With r²SCAN, we obtain for a neutral vacant O site in orthorhombic Ba6Cu6La3O25Ta3 (No. 25) (μ_O at the O-rich limit) a formation energy of 1.33 eV.
With r²SCAN, we obtain for rhombohedral F2Lu3O3PZn (No. 166) an enthalpy of formation of -3.29 eV atom⁻¹.
Calculations on hexagonal B2CaNa2Pd6Rb (No. 191) with r²SCAN yield a bulk modulus B of 65 GPa.
With r²SCAN, we obtain for the (010) orthorhombic BCReSm2 surface (No. 62) an E_surf of 1.33 J/m².
Calculations on orthorhombic ordered Sr0.5Ca0.5CoSi (No. 51) with r²SCAN yield an enthalpy of formation of -0.44 eV atom⁻¹.
Calculations on triclinic Ge7O16Pb (No. 1) (non-spin-polarized) with HSE06 yield a theoretical energy gap of 4.15 eV.
Calculations on cubic F3O4SSb (No. 198) with r2SCAN+rVV10 yield a ρ of 3.66 g/cm^3, a ΔE vs. competing phases of -58 meV atom⁻¹ and a crystal binding energy relative to isolated atoms of 4.01 eV atom⁻¹.
With r2SCAN+rVV10, we obtain for Ba3AlO3NH2 (Fmm2) an enthalpy of formation of -2.16 eV atom⁻¹.
Calculations on the (100) tetragonal O4PoSi surface (No. 141) with r²SCAN yield an E_surf of 0.67 J/m².
With r2SCANh, we obtain for triclinic Mg2Nb2O7 (No. 1) (non-spin-polarized) a theoretical energy gap of 4.75 eV.
With r²SCAN, we obtain for TaRu2 (Pnma) a G of 120 GPa and a Young's modulus of 314 GPa.
Calculations on cubic Be4SiTc (No. 216) (element: Si) with r²SCAN yield a γ (most stable face and termination) of 1.51 J/m², a work function Φ for the most stable facet and termination of 4.71 eV and a plan-view Si share of the lowest-surface-energy plane of 47 %.
Calculations on monoclinic In2O4Pt (No. 14) with HSE06 yield a theoretical minimum direct band gap of 2.32 eV and a theoretical energy gap including spin-orbit interaction of 1.17 eV.
Calculations on CsAg4I5 (P213) with r2SCAN+rVV10 yield an enthalpy of formation of -0.58 eV atom⁻¹.
Calculations on the (21-30) surface of Ti6Ru6OsAl (R-3) with r²SCAN yield a work function of 3.86 eV.
Calculations on the (10-11) rhombohedral LiMgNiZn3 surface (No. 160) with r²SCAN yield a r2SCAN molecular adsorption energy of H2 of -0.41 eV.
Calculations on CaMg4O5 (I4/m) with r²SCAN yield a net spin moment of 0.00 μB/atom.
Calculations on ZnBe2S3 (Cmc21) with HSE06 yield an enthalpy of formation of -1.10 eV atom⁻¹.
With r²SCAN, we obtain for rhombohedral BeBiHSr (No. 166) a net spin moment of 0.00 μB/atom.
With r2SCAN+rVV10, we obtain for the (001) tetragonal GaInMgS4 surface (No. 91) an E_surf of 0.67 J/m².
With r²SCAN, we obtain for triclinic Li3NO3SiSr (No. 2) a theoretical minimum direct band gap of 4.28 eV.
With r²SCAN, we obtain for orthorhombic BRe3 (No. 63) an enthalpy of formation of -0.23 eV atom⁻¹.
Calculations on KNa2Cu3P2 (R-3m) with r²SCAN yield a bulk modulus B of 39 GPa.
Calculations on monoclinic K5N5OTi3 (No. 5) with r²SCAN yield a bulk modulus B of 48 GPa.
Calculations on orthorhombic perovskite GaLaO3 with r2SCAN+U yield a G of 89 GPa and a Young's modulus of 229 GPa.
Calculations on trigonal C3Pt2Ti2W2 (No. 164) with r²SCAN yield an enthalpy of formation of -0.49 eV atom⁻¹.
With r²SCAN, we obtain for hexagonal Fe3Mn3Ni2Zr4 (No. 187) a maximum local magnetic moment of 3.17 μ_B, a magnetization of 0.86 T, an abs((N_↑ − N_↓)/(N_↑ + N_↓)) at EF of 10 % and an E(lowest non-FM order) − E(FM) of 5 meV per magnetic atom.
Calculations on the (110) cubic AuPdY2 surface (No. 225) (sites: 2) with the study of adsorption in the RPA (on RPBE's orbitals and structures) yield an energy of on-top CO relative to the most favourable alternative site in the random-phase approximation of 0.70 eV.
With r2SCAN+U, we obtain for tetragonal MgNi2O3 (No. 123) a ρ of 5.73 g/cm^3 and a ΔE vs. competing phases of -1 meV atom⁻¹.
With r²SCAN, we obtain for ErAs (Fm-3m) a ρ of 8.48 g/cm^3, a ΔE vs. competing phases of -471 meV atom⁻¹ and a Fermi-level density of states of 0.08 per eV per atom.
With r2SCAN+rVV10, we obtain for La7C36O6 (P-31m) a ρ of 4.20 g/cm^3, a ΔE vs. competing phases of 32 meV atom⁻¹, a crystal binding energy relative to isolated atoms of 7.42 eV atom⁻¹ and a Fermi-level density of states of 0.20 per eV per atom.
Calculations on ullmannite-type PdSbS (P213) with r²SCAN yield a net spin moment of 0.00 μB/atom.